Compound & Space group & Case & Method & Remark & Result \\
\hline
L10 NiPt & P4/mmm & Pd at infinite dilution & DFT (r2SCAN) & it replaces Pt & solution enthalpy at the solid solubility limit 0.07 eV; volume change ΔV 0.0 Å³ per solute atom; impurity magnetic moment 0.3 μ_B \\
4H-silicon carbide & - & magnesium incorporated on the silicon sublattice complexed with aluminum incorporated on the silicon sublattice & DFT (r2SCAN) & - & lowest calculated energy vs. the NN pair (charge -3, separation 4.36 Å) -0.38 eV \\
aluminum tantalate & C2/m & aluminum interstitial & r²SCAN with HSE06 band edges & - & ZPL energy for hole capture by the +2 charge state 3.15 eV; reorganization energy for hole capture by the q = +2 defect 1.10 eV; mean energy of the phonons coupled to hole capture by a centre of charge +2 65 meV; classical barrier ΔE$_{b}$ for non-radiative hole capture in the +2 charge state 0.95 eV; vertical emission energy for radiative hole capture by the +2 state 2.05 eV; free-to-bound emission linewidth at 300 K (hole capture in charge state +2) 0.68 eV \\
Y$_{2}$MgSe$_{4}$ spinel & - & antisite magnesium on the yttrium sublattice & r²SCAN+rVV10 with HSE06 band edges & further charges may be stable & unpaired-spin count for q = 0 1; unpaired-spin count for q = -1 0.00 \\
chrome carbide & Cmcm & (0 0 1) surface plane, half a layer of CrC termination above Cr & DFT (r2SCAN) & - & work function Φ 4.4 eV \\
ordered Hg$_{0.25}$Cd$_{0.75}$Cl$_{2}$ & R$\bar{3}$m & chlorine interstitial & hybrid DFT (HSE06) & - & (+/0) donor level above the valence band 1.89 eV; (+/0) donor level below the conduction band 1.89 eV; (0/−) acceptor level above the valence band 2.03 eV; (0/−) acceptor level below the conduction band 1.75 eV \\
ordered Cd$_{0.5}$Zn$_{0.5}$Se & Cm & vanadium incorporated on the zinc sublattice, Wyck. 2a, frac. coords. 0.49 0 0.48 & r²SCAN+rVV10 with HSE06 band edges & - & unpaired-spin count for q = +1 2; unpaired-spin count for q = 0 3 \\
nickelphosphide (trinickel phosphide) & - & neutral nickel vacancy, 8g (0.03, 0.13, 0.23), nickel-rich growth & DFT (r2SCAN) & - & E$_{form}$ 0.7 eV \\
L12 scandium trialuminide & - & (1 0 0) surface plane, ScAl termination above 2 Al and, on the other side, 2 Al termination above ScAl & DFT (r2SCAN) & - & γ$_{avg}$ 1.44 J/m2; mean direction-averaged surface stress (tensile positive) 1.8 N/m \\
strontium scandate & Pnma & scandium vacancy, 4c position, (x, y, z) = (0.07, 0.25, 0.39), growth chemical potentials minimizing the defect's E$_{form}$ & r²SCAN with HSE06 band edges & further charges may be stable & formation energy for E$_{F}$ in the middle of the band gap 1.23 eV \\
Mg$_{2}$ZnSe$_{2}$S & Cmc2$_{1}$ & nitrogen incorporated on the selenium sublattice, at the allowed chemical potentials that minimize its formation energy & r²SCAN with HSE06 band edges & further charges may be stable & formation energy for E$_{F}$ in the middle of the band gap 1.81 eV \\
wurtzite GaN & P63mc & Fe on Ga's site next to Si on Ga's site & hybrid DFT (HSE06) & - & association energy (positive = bound) for ($\mathrm{Fe_{Ga}}$-$\mathrm{Si_{Ga}}$)$^{+}$ formed from $\mathrm{Fe_{Ga}}^{0}$ + $\mathrm{Si_{Ga}}^{+}$ 0.03 eV; association energy (positive = bound) for ($\mathrm{Fe_{Ga}}$-$\mathrm{Si_{Ga}}$)$^{0}$ formed from $\mathrm{Fe_{Ga}}^{-}$ + $\mathrm{Si_{Ga}}^{+}$ 0.60 eV \\
Li8TaNb7O24 & R3 & Nb on Ta's site & hybrid DFT (HSE06) & further charges may be stable & (4+/0) transition level above the valence band 1.04 eV; (4+/0) transition level below the conduction band 4.09 eV \\
Hf$_{2}$TiS$_{6}$ & C2/m & - & r²SCAN+rVV10 & - & layer thickness between outermost atomic planes 2.93 Å; relaxation strain of the exfoliated layer 0.0 %; repeat distance per layer in the bulk 5.84 Å; shortest interatomic distance between layers 3.58 Å \\
L12 CoPt$_{3}$ & - & Mn at infinite dilution & DFT (r2SCAN) & it replaces Co & solution enthalpy at the solid solubility limit 0.09 eV; volume change ΔV 2.0 Å³ per solute atom; impurity magnetic moment 4.1 μ_B \\
CaMn$_{2}$Bi$_{2}$ & P2$_{1}$/m & (1 0 $\bar{1}$) surface plane, Bi termination above Mn & DFT (r2SCAN) & - & sphere-integrated magnetic moment of the topmost manganese atoms 4.33 μ_B \\
β-silicon nitride & - & phosphorus incorporated on the silicon sublattice & PBE0 & - & metastable (−/2−) double acceptor level above the valence band 5.67 eV \\
Ba8As5Se & I-4 & (101) surface, ending in half a plane of As over Ba, As, 2 Ba, As, Ba, As, Ba and As & r²SCAN+rVV10 & - & work function Φ 3.5 eV \\
Suzuki-type Na$_{6}$CdCl$_{8}$ & - & antisite cadmium on the sodium sublattice & r²SCAN with HSE06 band edges & - & (+/0) donor level above the valence band 4.43 eV; (+/0) donor level below the conduction band 1.17 eV; (0/−) acceptor level above the valence band 4.89 eV; (0/−) acceptor level below the conduction band 0.71 eV \\
zinc blende gallium phosphide & - & interstitial fluorine ($\mathrm{F_{i}}$) diffusion, 1- charge state & RPA+ on HSE06's orbitals & not checked against measurements & migration barrier in all three dimensions 1.12 eV \\
β-gallium oxide & C2/m & silicon incorporated on the gallium sublattice complexed with iron incorporated on the gallium sublattice & DFT (r2SCAN) & - & (2+/+) double donor level above the valence band 0.25 eV; (+/0) donor level above the valence band 2.80 eV \\
B2 AgZn & - & (1 1 1) surface plane, half a layer of Zn termination above Ag & DFT (r2SCAN) & - & specific surface energy 1.2 J/m2 \\
niobium tetratelluride & P4/mcc & (2 1 0) surface plane, Te termination above Te, half a layer of Te and Te & r²SCAN+rVV10 & - & work function Φ 4.2 eV \\
Cs$_{2}$SnSe$_{2}$S & C2/m & neutral cesium vacancy, Wyckoff position 4i (0.3, 0, 0.18), Cs-rich limit & r²SCAN+rVV10 & - & E$_{form}$ 4.3 eV \\
delta-bismuth triborate & - & chlorine incorporated on the oxygen sublattice, Wyck. 4a, frac. coords. 0.21 0.31 0.54 & r²SCAN with HSE06 band edges & further charges may be stable & ZPL energy for hole capture by the 0 charge state 4.48 eV; reorganization energy for hole capture by the q = 0 defect 0.98 eV; mean energy of the phonons coupled to hole capture by a centre of charge 0 76 meV; Huang–Rhys factor S (lower bound, hole capture, q = 0) 12.9; classical barrier ΔE$_{b}$ for non-radiative hole capture in the 0 charge state 3.13 eV; vertical emission energy for radiative hole capture by the 0 state 3.50 eV \\
V2Pd3 & I4/mmm & (103) surface, ending in Pd over V, Pd and V & DFT (r2SCAN) & - & surface relaxation Δz of the outer Pd atoms (relative to the slab center, outward positive) -0.01 Å \\
SnS2 & R-3m & self-trapped electron & r²SCAN+rVV10 & no self-trapped carrier was found & self-trapping energy 0.00 eV \\
monoclinic HfO2 & P21/c & Lu on Hf's site next to Sc on Hf's site & hybrid DFT (HSE06) & the host may rearrange around Lu_Hf–Sc_Hf(+2); shallow levels aren't counted & highest charge state in which the defect is stable 2 e \\
B20 PtAl & P213 & (111) surface, ending in Pt over 3 Al & DFT (r2SCAN) & - & work function Φ 4.7 eV \\
Ag2HgSnTe3S & Cm & Ag vacancy, in the growth that favours it most & r²SCAN+rVV10 with HSE06 band edges & - & formation energy (charge 0, Fermi level at VBM) 0.56 eV; formation energy (charge -1, Fermi level at VBM) 0.59 eV \\
Zn$_{2}$MoO$_{4}$(TeO$_{3}$) & P2$_{1}$ & (1 0 1) surface plane, Zn termination above O, from the bulk band edges & DFT (r2SCAN) & - & electron affinity χ 3.5 eV \\
indium(III) telluride & I4$_{1}$md & antimony incorporated on the tellurium sublattice, Wyck. 8b, frac. coords. 0 0.24 0.23 & r²SCAN+rVV10 with HSE06 band edges & - & emission FWHM at 300 K for electron capture in charge state 0 0.31 eV \\